Simulation summary

NbW2ReS8 (space group No. 25), -2.4% biaxial strain in the (010) plane, other dimensions held by r2SCAN+D3(BJ) => mean distance to the nearest neighbour 2.391 Å, shortest distance from W to its first shell of neighbours 2.390 Å, longest distance from W to its first shell of neighbours 2.406 Å
CuPt-ordered Ga2PAs (space group R3m) by HSE06@PBE => theoretical band gap 1.8 eV [experiment: GaP0.5As0.5 (alloy, F-43m): band gap 2.05 eV]
SiTe3S (space group No. 8) by DFT (LDA) => volume 27 Å³ per atom
WS3 (space group P6/mmm) by PET-OMat-S (machine-learned potential) => volume 28 Å³ per atom
MoTe2, two-dimensional (2D) nanosheet by DFT (r2SCAN) => density of states within about 0.2 eV of the Fermi level 0.187 states/eV per atom
Ba3AsPO8 (space group No. 160), +4.5% uniaxial strain along [0001], other dimensions held by HSE06@PBE => theoretical band gap 6.1 eV
Si (space group No. 12) by B3LYP => theoretical smallest direct gap 1.776 eV [experiment: Si (Fd-3m): smallest direct gap 3.4 eV (300 K)]
CaH2 (space group No. 225), at 4.5 GPa by DFT-PBEsol => lattice constant a 5.221 Å, density 1.964 g/cm³, mean distance to the nearest neighbour 2.261 Å, shortest distance from H to its first shell of neighbours 2.261 Å, longest distance from H to its first shell of neighbours 2.261 Å, change in volume -7.954 % [experiment: CaH2 (distorted PbCl2 type, Pnma) at ambient pressure: density 1.9 g/cm³]
SnSi5Ge6 (space group No. 8) by GFN1-xTB (tight binding) => volume 24 Å³ per atom
SnWO5 (space group No. 107) by hybrid DFT (HSE06) => theoretical band gap 3.8 eV
CdSiMoO6 (space group No. 149) by DFT (LDA) => mean electron mass 1.07 electron masses
ZrWMo2S8 (space group Pmm2), -1% uniaxial strain along [100] by PBE+D3(BJ) => longest distance from S to its first shell of neighbours 2.557 Å, mean transverse strain 0.181 %
Pb2Ge2C (space group No. 8) by DFT-PBE (remark: doubtful: the result may have an error that comes from the set-up or the analysis) => mean distance from the Pb site to its first shell of neighbours 2.933 Å
CoZnTe2 (space group P-3m1) by AM05 => volume 20 Å³ per atom
AgIn2Sn2 (space group No. 42) by optB88-vdW => density of states within about 0.2 eV of the Fermi level 0.473 states/eV per atom
ZrNbAu2 (space group No. 38) by DFT (r2SCAN) => energy of formation -0.2 eV per atom